Relaxed structures from a DFT study of a Si vacancy near the interface of SiO2 on Si(111)

They can include metastable forms and reference structures, such as a clean host or a free molecule. Learned potentials proposed many of the starting structures, and made any amorphous part.

A periodic cell (H6O85Si181, charge -2), relaxed in r2SCAN:
272
Lattice="11.5491 0 0 0 13.3358 0 -0.2515 0.7446 30.4363" pbc="T T T"
Si 9.434 3.644 0.548
Si 7.558 0.22 0.688
Si -0.005 6.919 0.744
Si 9.546 10.285 0.686
Si 5.562 10.375 0.711
Si 11.408 0.322 0.773
Si 1.852 3.459 0.85
Si 7.557 6.857 0.844
Si 3.696 6.954 0.759
Si 1.796 10.41 0.874
Si 3.69 0.425 0.953
Si 5.469 3.547 1.039
Si 7.541 9.182 1.347
Si 7.542 2.486 1.419
Si 11.32 2.554 1.466
Si 1.851 5.738 1.531
Si 9.559 5.824 1.473
Si 3.7 9.19 1.523
Si 11.453 9.159 1.498
Si 9.498 12.493 1.505
Si 5.598 5.825 1.599
Si 5.616 12.554 1.563
Si 1.772 12.629 1.742
Si 3.592 2.462 2.078
Si 0.061 2.377 3.806
Si 7.609 2.46 3.799
Si 9.588 5.804 3.831
Si 11.456 9.148 3.845
Si 7.595 9.181 3.756
Si 1.849 5.767 3.888
Si 5.678 5.835 3.925
Si 3.752 9.176 3.872
Si 5.64 12.524 3.917
Si 9.533 12.5 3.86
Si 1.776 12.753 4.174
Si 3.542 2.412 4.43
Si 9.583 1.422 4.549
Si 11.463 4.607 4.578
Si 7.64 4.697 4.577
Si 1.835 8.016 4.605
Si 9.512 8.044 4.581
Si 5.694 8.073 4.627
Si 7.593 11.388 4.602
Si 11.472 11.373 4.614
Si 5.671 1.414 4.699
Si 3.782 4.72 4.739
Si 3.686 11.409 4.652
Si 2.113 1.296 6.309
Si 9.643 1.353 6.905
Si -0.006 4.658 6.928
Si 7.678 4.689 6.939
Si 5.812 1.339 7.021
Si 1.872 8.03 6.958
Si 5.742 8.047 6.981
Si 9.573 8.028 6.951
Si 3.819 11.356 6.996
Si 7.658 11.353 6.964
Si 11.482 11.368 6.956
Si 3.802 4.732 7.056
Si 0.115 0.308 7.538
Si 1.911 3.44 7.594
Si 7.738 0.239 7.746
Si 3.812 0.277 7.673
Si 5.755 3.588 7.74
Si 9.604 3.572 7.707
Si -0.044 6.889 7.713
Si 7.656 6.91 7.748
Si 1.859 10.251 7.733
Si 3.806 6.952 7.772
Si 9.579 10.246 7.758
Si 5.738 10.255 7.773
Si -0.005 0.265 9.959
Si 1.89 3.541 9.982
Si 3.8 0.266 10.057
Si 5.769 3.586 10.081
Si 9.595 3.584 10.058
Si -0.03 6.911 10.076
Si 3.809 6.927 10.11
Si 7.657 6.921 10.115
Si 1.859 10.235 10.084
Si 5.738 10.255 10.122
Si 9.587 10.253 10.116
Si 7.688 13.565 10.09
Si -0.036 2.461 10.816
Si 3.824 2.501 10.833
Si 1.891 5.763 10.836
Si 1.871 12.465 10.826
Si 7.688 2.455 10.856
Si 5.723 5.796 10.891
Si 9.595 5.808 10.858
Si -0.056 9.118 10.918
Si 3.792 9.148 10.87
Si 7.666 9.151 10.908
Si 5.734 12.487 10.874
Si 9.617 12.489 10.876
Si 7.696 2.45 13.205
Si -0.047 2.467 13.17
Si 3.841 2.526 13.186
Si 1.902 5.785 13.214
Si 9.608 5.819 13.21
Si 3.787 9.142 13.207
Si 1.857 12.438 13.18
Si 5.729 12.48 13.248
Si 5.716 5.784 13.25
Si -0.072 9.113 13.298
Si 7.668 9.153 13.266
Si 9.556 12.482 13.268
Si 1.914 1.358 13.815
Si 7.691 4.682 13.922
Si 5.721 8.032 13.939
Si 5.742 1.392 13.986
Si -0.028 4.68 13.987
Si 1.89 8.005 14.022
Si -0.087 11.358 14.037
Si 3.791 11.352 13.997
Si 9.609 1.372 14.079
Si 3.791 4.709 14.146
Si 9.537 7.999 14.126
Si 7.624 11.357 14.135
Si 1.948 1.334 16.1
Si 7.712 4.649 16.24
Si 5.736 1.4 16.333
Si -0.003 4.693 16.341
Si 5.709 8.026 16.257
Si 1.899 8.018 16.383
Si 3.754 11.333 16.351
Si 11.392 11.35 16.401
Si 9.627 1.391 16.481
Si 9.49 7.939 16.531
Si 3.789 4.718 16.6
Si 7.561 11.325 16.57
Si 0.089 13.607 17.047
Si 3.818 13.575 17.012
Si 1.831 3.439 17.129
Si 5.815 3.625 17.14
Si 1.78 10.259 17.079
Si 9.634 3.66 17.22
Si 7.46 6.776 17.165
Si -0.023 6.908 17.154
Si 7.626 13.632 17.151
Si 3.866 7.032 17.293
Si 5.569 10.141 17.261
Si 9.498 10.168 17.298
H 3.773 13.618 18.493
O 0.565 13.775 18.635
O 1.54 2.988 18.715
O 6.911 6.449 18.721
O 1.662 10.293 18.718
O 7.434 0.513 18.783
O 6.143 3.851 18.758
O 9.749 3.887 18.867
O 4.144 7.417 18.907
O 5.256 9.832 18.884
O 9.534 10.005 18.959
Si 1.21 1.626 19.529
Si 0.17 6.805 19.482
Si 6.562 5.145 19.65
Si 4.548 8.705 19.844
H 1.202 5.822 19.891
O 10.249 6.266 20.023
O 0.602 8.27 20.097
Si 1.621 9.543 20.139
Si 9.531 4.807 20.194
O 7.93 11.686 20.164
Si 8.024 13.296 20.163
O 2.548 1.095 20.266
O 9.558 13.757 20.327
Si 8.887 10.401 20.384
O 7.937 4.875 20.46
O 3.149 9.171 20.518
O 0.133 1.908 20.699
O 5.313 5.33 20.683
O 7.997 9.229 21.049
O 5.541 8.46 21.128
O 1.114 10.62 21.225
O 7.222 0.573 21.396
Si 10.654 0.883 21.412
O 10.046 10.741 21.44
O 10.163 4.155 21.514
O 4.768 1.434 21.551
Si 3.168 1.484 21.696
O -0.114 12.903 21.922
Si 6.72 9.128 22.044
Si -0.111 11.29 22.017
O 2.694 2.979 22.122
Si 5.183 5.48 22.291
Si 6.028 0.898 22.397
O 10.009 1.76 22.618
O 1.402 6.88 22.588
O 6.316 10.589 22.608
O 6.637 6.052 22.684
O 3.942 6.432 22.758
O 2.656 13.793 22.849
Si 10.419 3.324 22.861
H 0.637 7.32 22.964
O 5.09 4.085 23.109
O 5.577 12.944 23.223
O 0.404 3.397 23.276
O 7.11 8.366 23.44
O 6.548 1.979 23.464
Si 1.975 3.396 23.523
Si 2.551 6.366 23.614
O 0.004 10.855 23.555
Si 6.042 11.556 23.87
Si 7.019 6.857 24.018
O 9.641 3.976 24.097
O 2.407 4.829 24.059
Si 5.949 3.267 24.209
Si 2.287 0.721 24.416
O 8.421 6.299 24.633
O 2.371 2.313 24.654
O 0.768 13.616 24.689
O 7.195 4.048 24.844
O 4.815 11.052 24.784
O 7.327 11.767 24.847
O 2.295 10.908 24.942
H 9.874 13.146 24.924
O 2.377 7.165 25.02
Si 0.715 10.604 24.973
Si 8.63 4.733 25.076
O 5.786 6.588 25.057
O 0.585 9.039 25.296
O 4.978 2.89 25.44
O 3.335 13.261 25.351
Si 3.554 11.67 25.585
Si 11.129 13.1 25.672
Si 1.468 7.954 26.107
O 0.011 11.572 26.059
Si 7.522 11.974 26.453
O 9.119 4.623 26.606
Si 5.732 6.282 26.66
O 7.468 13.536 26.849
O 8.931 11.307 26.894
O 11.004 0.67 26.985
Si 5.074 3.279 27.014
O 0.336 7.148 26.961
O 5.806 4.728 27.091
O 7.046 7.061 27.135
O 2.471 8.615 27.192
O 6.349 11.222 27.236
O 3.76 11.445 27.172
O 4.359 6.827 27.274
O 3.639 3.353 27.717
O 5.906 2.134 27.772
O 8.478 2.383 27.773
O 10.623 9.388 27.794
O 10.908 3.154 27.923
Si 9.385 3.699 27.921
Si 7.287 1.339 27.99
O 1.58 1.838 27.989
Si 5.011 10.845 28.026
Si -0.012 1.67 28.132
O 9.461 7.063 28.093
Si 10.901 7.8 28.09
Si 3.745 8.093 28.054
O 4.874 9.24 28.079
Si 9.303 10.29 28.103
Si 7.962 7.64 28.304
O 8.064 9.251 28.254
Si 2.681 2.678 28.829
O 9.074 4.463 29.308
O 7.311 0.722 29.472
O 11.144 1.014 29.547
O 0.012 7.623 29.539
O 3.337 7.674 29.539
O 9.452 11.129 29.465
O 5.075 11.408 29.521
O 1.983 3.862 29.693
O 7.233 7.231 29.664
O 3.456 1.615 29.778
H 1.567 11.274 29.817
H 4.904 4.229 30.014

A periodic cell (H6O85Si181, charge -1, net moment 1 μB), relaxed in r2SCAN:
272
Lattice="11.5491 0 0 0 13.3358 0 -0.2515 0.7446 30.4363" pbc="T T T"
Si 9.402 3.578 0.553
Si 7.533 0.175 0.67
Si 11.36 0.24 0.672
Si 11.521 6.845 0.738
Si 1.78 10.23 0.69
Si 9.525 10.225 0.679
Si 5.552 10.319 0.695
Si 3.687 6.884 0.754
Si 3.677 0.348 0.891
Si 1.837 3.404 0.858
Si 7.536 6.784 0.854
Si 5.415 3.464 1.101
Si 7.524 9.117 1.341
Si 7.507 2.429 1.432
Si 11.309 2.462 1.434
Si 1.748 12.46 1.442
Si 1.837 5.683 1.538
Si 9.545 5.755 1.479
Si 3.691 9.125 1.496
Si 11.434 9.087 1.473
Si 9.467 12.439 1.483
Si 5.604 12.5 1.545
Si 5.573 5.751 1.618
Si 3.518 2.342 2.12
Si 7.584 9.123 3.747
Si -0.019 2.304 3.78
Si 7.572 2.451 3.808
Si 9.591 5.742 3.835
Si 11.448 9.12 3.822
Si 3.726 9.184 3.85
Si 9.498 12.459 3.834
Si 1.722 12.682 3.801
Si 1.849 5.738 3.893
Si 5.642 5.797 3.943
Si 5.635 12.489 3.895
Si 3.499 2.312 4.499
Si 11.472 11.369 4.543
Si 9.528 1.37 4.562
Si 11.49 4.553 4.598
Si 7.625 4.685 4.594
Si 1.829 8.003 4.6
Si 9.52 8.002 4.571
Si 5.662 8.057 4.624
Si 7.578 11.339 4.593
Si 3.634 11.451 4.584
Si 5.664 1.363 4.723
Si 3.748 4.658 4.777
Si 2.176 1.542 6.649
Si 9.653 1.395 6.91
Si -0.01 4.699 6.949
Si 9.588 8.066 6.941
Si -0.022 11.423 6.894
Si 3.793 11.422 6.947
Si 5.851 1.371 7.044
Si 7.686 4.73 6.953
Si 1.883 8.062 6.952
Si 5.748 8.099 6.976
Si 7.669 11.379 6.952
Si 3.841 4.795 7.086
Si 0.141 0.368 7.52
Si 9.607 3.61 7.727
Si -0.035 6.936 7.721
Si 1.87 10.291 7.722
Si 5.727 10.317 7.747
Si 9.613 10.3 7.729
Si 3.874 0.312 7.75
Si 7.77 0.255 7.762
Si 1.93 3.625 7.752
Si 5.778 3.622 7.765
Si 3.826 7.014 7.785
Si 7.665 6.961 7.75
Si 0.038 0.312 9.961
Si 3.838 0.297 10.119
Si 7.713 0.262 10.104
Si 1.911 3.611 10.102
Si 5.79 3.623 10.104
Si 9.607 3.621 10.076
Si -0.017 6.95 10.086
Si 3.827 6.971 10.124
Si 7.672 6.963 10.117
Si 1.874 10.273 10.077
Si 5.744 10.3 10.106
Si 9.612 10.296 10.094
Si -0.026 2.5 10.845
Si 1.897 12.495 10.843
Si 3.855 2.538 10.876
Si 7.706 2.486 10.874
Si 1.909 5.837 10.888
Si 5.741 5.837 10.902
Si 9.608 5.848 10.865
Si -0.041 9.16 10.917
Si 3.807 9.193 10.874
Si 7.682 9.199 10.889
Si 5.77 12.514 10.905
Si 9.649 12.527 10.87
Si -0.033 2.498 13.196
Si 7.714 2.482 13.222
Si 3.864 2.561 13.223
Si 9.625 5.853 13.215
Si 3.803 9.182 13.212
Si 1.876 12.471 13.197
Si 1.919 5.834 13.254
Si 5.733 5.821 13.262
Si -0.057 9.151 13.299
Si 7.685 9.193 13.254
Si 5.755 12.511 13.273
Si 9.584 12.518 13.27
Si 1.932 1.391 13.832
Si 7.708 4.716 13.928
Si 5.739 8.072 13.936
Si 5.764 1.423 14.008
Si -0.014 4.716 14.002
Si 1.905 8.054 14.04
Si -0.068 11.391 14.049
Si 3.811 11.387 14.012
Si 9.624 1.404 14.097
Si 9.552 8.035 14.118
Si 7.653 11.389 14.142
Si 3.81 4.748 14.169
Si 1.962 1.362 16.117
Si 7.727 4.678 16.245
Si 5.723 8.059 16.253
Si 5.753 1.429 16.353
Si 0.01 4.725 16.355
Si 1.91 8.054 16.397
Si 3.769 11.364 16.366
Si 11.406 11.378 16.412
Si 9.64 1.421 16.497
Si 9.503 7.966 16.521
Si 3.804 4.747 16.618
Si 7.584 11.354 16.578
Si 3.834 13.605 17.027
Si 1.842 3.467 17.145
Si 5.833 3.656 17.149
Si 1.794 10.292 17.095
Si 0.101 13.635 17.058
Si 9.647 3.691 17.232
Si 7.473 6.807 17.16
Si -0.013 6.941 17.159
Si 7.642 13.659 17.168
Si 3.879 7.063 17.292
Si 5.588 10.17 17.265
Si 9.514 10.186 17.301
H 3.79 13.647 18.507
O 0.573 0.465 18.643
O 1.544 3.013 18.726
O 6.925 6.486 18.713
O 1.668 10.329 18.731
O 7.448 0.535 18.797
O 6.172 3.884 18.761
O 9.757 3.917 18.877
O 4.159 7.448 18.901
O 5.281 9.856 18.884
O 9.55 9.988 18.955
Si 1.218 1.649 19.543
Si 0.193 6.83 19.489
Si 6.578 5.185 19.65
Si 4.567 8.73 19.843
H 1.234 5.845 19.867
O 10.28 6.286 20.04
O 0.63 8.291 20.106
Si 1.64 9.571 20.15
O 7.961 11.69 20.132
Si 9.545 4.835 20.208
Si 8.041 13.3 20.17
O 2.561 1.115 20.266
O 9.566 13.783 20.343
Si 8.905 10.402 20.38
O 7.951 4.925 20.464
O 3.171 9.203 20.516
O 0.146 1.923 20.716
O 5.319 5.371 20.668
O 5.556 8.471 21.123
O 8.01 9.242 21.057
O 1.137 10.641 21.242
O 7.228 0.533 21.414
Si 10.666 0.899 21.43
O 10.066 10.746 21.427
O 4.783 1.427 21.549
O 10.158 4.169 21.528
Si 3.183 1.483 21.701
O -0.11 12.912 21.931
Si 6.727 9.146 22.045
Si -0.101 11.299 22.025
O 2.705 2.97 22.148
Si 5.181 5.503 22.278
Si 6.037 0.893 22.405
O 10.032 1.779 22.641
O 1.375 6.786 22.586
O 6.308 10.61 22.591
O 6.63 6.082 22.679
O 3.929 6.436 22.753
O 2.677 13.778 22.842
Si 10.429 3.346 22.877
H 0.585 7.188 22.954
O 5.103 4.094 23.071
O 0.415 3.448 23.284
O 5.579 12.961 23.262
O 6.568 1.993 23.446
Si 1.983 3.39 23.546
O 7.103 8.391 23.45
Si 2.545 6.337 23.619
O -0.004 10.848 23.56
Si 6.034 11.553 23.871
Si 7.01 6.878 24.018
O 9.646 3.993 24.115
O 2.458 4.805 24.101
Si 5.949 3.278 24.18
Si 2.275 0.693 24.4
O 8.409 6.316 24.638
O 0.754 13.573 24.631
O 2.337 2.282 24.668
O 7.182 4.066 24.831
O 4.804 11.039 24.777
O 7.322 11.731 24.849
H 9.855 13.1 24.883
O 2.348 7.164 25.008
Si 0.7 10.585 24.98
O 2.285 10.864 24.952
Si 8.616 4.749 25.074
O 5.774 6.598 25.052
O 0.546 9.026 25.316
O 4.961 2.891 25.397
O 3.304 13.232 25.357
Si 3.539 11.643 25.582
Si 11.115 13.08 25.622
Si 1.438 7.933 26.105
O 0.003 11.567 26.06
Si 7.512 11.928 26.453
O 9.074 4.634 26.616
Si 5.707 6.267 26.648
O 10.998 0.7 26.901
O 8.918 11.254 26.897
O 7.456 13.488 26.857
Si 5.05 3.261 26.975
O 0.31 7.109 26.953
O 5.774 4.712 27.076
O 7.015 7.043 27.148
O 2.433 8.582 27.208
O 6.341 11.163 27.231
O 3.753 11.417 27.17
O 4.329 6.805 27.258
O 5.891 2.115 27.724
O 8.469 2.358 27.738
O 3.608 3.32 27.677
O 10.607 9.341 27.817
O 10.898 3.168 27.876
Si 9.363 3.683 27.901
Si 7.271 1.321 27.962
Si 4.998 10.808 28.02
Si -0.056 1.671 28.082
O 1.546 1.795 28.053
O 9.438 7.018 28.105
Si 10.881 7.749 28.09
Si 3.713 8.057 28.055
O 4.838 9.207 28.106
Si 9.287 10.245 28.111
Si 7.94 7.598 28.318
O 8.049 9.209 28.296
Si 2.682 2.657 28.819
O 9.058 4.398 29.321
O 7.283 0.73 29.458
O 10.98 1.008 29.458
O -0.004 7.549 29.539
O 3.319 7.607 29.54
O 9.438 11.1 29.466
O 5.077 11.383 29.514
H 1.549 10.908 29.632
O 2.001 3.836 29.71
O 7.218 7.164 29.677
O 3.519 1.625 29.752
H 4.821 4.142 30.084

A periodic cell (H6O85Si181), relaxed in r2SCAN:
272
Lattice="11.5491 0 0 0 13.3358 0 -0.2515 0.7446 30.4363" pbc="T T T"
Si 11.33 0.227 0.617
Si 9.399 3.582 0.553
Si 7.52 0.174 0.656
Si 11.524 6.843 0.729
Si 3.685 6.89 0.746
Si 1.769 10.229 0.686
Si 9.512 10.22 0.666
Si 5.545 10.317 0.686
Si 1.852 3.405 0.85
Si 3.681 0.356 0.882
Si 7.54 6.782 0.851
Si 5.421 3.475 1.092
Si 7.517 9.112 1.336
Si 7.507 2.429 1.425
Si 11.325 2.438 1.399
Si 1.728 12.48 1.392
Si 1.841 5.683 1.531
Si 9.552 5.754 1.478
Si 3.682 9.136 1.494
Si 11.423 9.087 1.465
Si 9.451 12.434 1.472
Si 5.597 12.496 1.539
Si 5.573 5.762 1.613
Si 3.535 2.35 2.118
Si 11.516 2.187 3.739
Si 7.583 9.094 3.74
Si 1.594 12.72 3.737
Si 7.579 2.478 3.797
Si 9.63 5.684 3.828
Si 11.443 9.116 3.81
Si 3.683 9.237 3.844
Si 9.438 12.442 3.823
Si 1.868 5.73 3.884
Si 5.642 5.83 3.936
Si 5.618 12.493 3.886
Si 3.543 2.333 4.5
Si 9.505 1.337 4.583
Si 0.01 4.476 4.612
Si 7.632 4.705 4.602
Si 1.821 8.006 4.607
Si 9.538 7.968 4.574
Si 5.638 8.096 4.629
Si 7.545 11.307 4.602
Si 11.408 11.369 4.558
Si 3.584 11.543 4.598
Si 5.699 1.36 4.73
Si 3.773 4.675 4.786
Si 2.191 1.55 6.69
Si 9.656 1.392 6.928
Si 9.591 8.057 6.942
Si -0.031 11.428 6.906
Si 0.003 4.683 6.959
Si 7.691 4.736 6.959
Si 1.883 8.063 6.957
Si 5.744 8.108 6.98
Si 3.777 11.44 6.958
Si 7.663 11.375 6.957
Si 5.862 1.374 7.053
Si 3.852 4.801 7.095
Si 0.145 0.369 7.539
Si 9.61 3.61 7.734
Si -0.03 6.93 7.722
Si 1.863 10.292 7.728
Si 9.607 10.295 7.733
Si 7.774 0.249 7.774
Si 3.888 0.319 7.777
Si 1.945 3.634 7.777
Si 5.787 3.625 7.776
Si 3.827 7.02 7.794
Si 7.663 6.967 7.754
Si 5.717 10.325 7.751
Si 0.042 0.313 9.979
Si 3.844 0.302 10.142
Si 7.717 0.261 10.116
Si 1.919 3.611 10.124
Si 5.796 3.625 10.115
Si 9.611 3.621 10.083
Si -0.014 6.946 10.089
Si 3.829 6.974 10.132
Si 7.672 6.966 10.121
Si 1.872 10.275 10.084
Si 5.739 10.304 10.111
Si 9.611 10.293 10.099
Si -0.023 2.502 10.855
Si 3.864 2.542 10.893
Si 7.711 2.486 10.882
Si 1.912 5.84 10.898
Si 5.744 5.84 10.909
Si 9.609 5.849 10.868
Si -0.042 9.158 10.919
Si 3.806 9.196 10.88
Si 7.679 9.201 10.892
Si 1.901 12.495 10.854
Si 5.775 12.514 10.918
Si 9.652 12.524 10.879
Si -0.03 2.499 13.206
Si 7.717 2.482 13.23
Si 3.869 2.564 13.237
Si 9.627 5.854 13.218
Si 3.803 9.184 13.218
Si 1.879 12.472 13.207
Si 1.921 5.836 13.263
Si 5.736 5.823 13.268
Si -0.055 9.151 13.302
Si 7.686 9.195 13.258
Si 5.759 12.511 13.286
Si 9.588 12.518 13.279
Si 1.935 1.392 13.838
Si 7.71 4.718 13.931
Si 5.74 8.074 13.939
Si 5.769 1.424 14.017
Si -0.012 4.718 14.007
Si 1.906 8.056 14.045
Si 3.814 11.388 14.02
Si 9.627 1.404 14.104
Si 9.552 8.035 14.119
Si -0.065 11.39 14.055
Si 3.813 4.751 14.178
Si 7.656 11.389 14.151
Si 1.965 1.363 16.123
Si 7.73 4.678 16.247
Si 5.725 8.06 16.255
Si 5.756 1.429 16.36
Si 0.011 4.728 16.359
Si 1.911 8.055 16.401
Si 3.772 11.365 16.372
Si 11.409 11.379 16.418
Si 9.643 1.421 16.503
Si 9.506 7.965 16.52
Si 3.805 4.748 16.625
Si 7.588 11.355 16.586
Si 3.836 13.605 17.031
Si 1.842 3.47 17.147
Si 1.797 10.293 17.099
Si 0.104 13.637 17.062
Si 5.835 3.658 17.151
Si 9.649 3.693 17.235
Si 7.475 6.808 17.158
Si -0.011 6.942 17.163
Si 7.644 13.66 17.174
Si 3.882 7.065 17.294
Si 5.591 10.171 17.269
Si 9.518 10.183 17.303
H 3.792 13.646 18.511
O 0.575 0.469 18.645
O 1.539 3.019 18.726
O 6.928 6.489 18.71
O 1.672 10.33 18.733
O 7.45 0.54 18.8
O 6.177 3.887 18.761
O 9.758 3.919 18.878
O 4.162 7.449 18.9
O 5.284 9.856 18.885
O 9.555 9.974 18.953
Si 1.22 1.655 19.545
Si 0.198 6.83 19.493
Si 6.582 5.189 19.65
Si 4.57 8.73 19.846
H 1.241 5.846 19.864
O 10.286 6.285 20.043
O 0.634 8.292 20.106
O 7.973 11.688 20.114
Si 9.546 4.837 20.211
Si 1.644 9.571 20.153
Si 8.046 13.297 20.171
O 2.568 1.125 20.26
O 9.568 13.79 20.345
Si 8.911 10.397 20.376
O 7.953 4.931 20.465
O 3.175 9.202 20.517
O 0.15 1.926 20.721
O 5.321 5.377 20.664
O 5.56 8.47 21.124
O 8.011 9.244 21.058
O 1.144 10.642 21.244
Si 10.669 0.901 21.433
O 10.072 10.744 21.421
O 7.23 13.847 21.42
O 4.791 1.432 21.545
O 10.155 4.168 21.531
Si 3.191 1.49 21.697
O -0.108 12.911 21.929
Si 6.728 9.149 22.045
Si -0.098 11.298 22.022
O 2.709 2.972 22.151
Si 5.183 5.506 22.274
Si 6.04 0.891 22.404
O 10.04 1.778 22.649
O 1.376 6.775 22.584
O 6.306 10.615 22.586
O 6.631 6.085 22.681
O 3.93 6.437 22.751
O 2.688 13.778 22.834
Si 10.431 3.348 22.88
H 0.575 7.156 22.949
O 5.107 4.095 23.064
O 0.417 3.461 23.287
O 5.573 12.968 23.271
O 6.58 1.996 23.437
Si 1.985 3.392 23.547
O 7.101 8.397 23.453
Si 2.548 6.333 23.617
O -0.006 10.845 23.557
Si 6.03 11.555 23.867
Si 7.008 6.884 24.017
O 9.646 3.993 24.12
O 2.467 4.803 24.108
Si 5.953 3.277 24.169
Si 2.275 0.69 24.388
O 8.405 6.32 24.643
O 0.754 13.562 24.605
O 2.33 2.277 24.667
O 7.178 4.067 24.835
O 4.805 11.038 24.779
O 7.32 11.73 24.846
H 9.85 13.085 24.856
O 2.353 7.167 25.004
Si 0.698 10.582 24.975
O 2.284 10.853 24.953
Si 8.612 4.751 25.072
O 5.771 6.606 25.054
O 0.538 9.024 25.319
O 4.96 2.883 25.382
O 3.296 13.228 25.354
Si 3.535 11.641 25.576
Si 11.113 13.074 25.59
Si 1.441 7.934 26.097
O 0.002 11.569 26.054
Si 7.513 11.929 26.446
O 9.066 4.636 26.619
Si 5.701 6.263 26.644
O 10.994 0.713 26.858
O 8.917 11.249 26.892
O 7.468 13.49 26.853
Si 5.042 3.254 26.956
O 0.319 7.105 26.953
O 5.758 4.707 27.071
O 7.012 7.027 27.156
O 2.433 8.586 27.204
O 6.346 11.174 27.24
O 3.751 11.419 27.167
O 4.328 6.803 27.265
O 5.886 2.113 27.714
O 3.598 3.304 27.66
O 8.466 2.362 27.759
O 10.609 9.339 27.821
O 10.901 3.169 27.866
Si 9.366 3.684 27.895
Si 7.265 1.323 27.951
Si 3.713 8.063 28.047
Si 4.997 10.811 28.011
Si -0.07 1.664 28.052
O 1.534 1.776 28.076
O 9.444 7.013 28.101
Si 10.886 7.746 28.081
O 4.842 9.209 28.106
Si 9.284 10.24 28.101
Si 7.946 7.589 28.311
O 8.049 9.201 28.295
Si 2.679 2.65 28.808
O 9.086 4.393 29.329
O 10.93 0.987 29.413
O 7.263 0.729 29.451
O -0.002 7.547 29.536
O 3.315 7.625 29.539
O 9.431 11.097 29.46
O 5.068 11.383 29.513
H 1.531 10.943 29.628
O 3.526 1.63 29.75
O 2.01 3.835 29.706
O 7.239 7.151 29.682
H 4.827 4.146 30.077
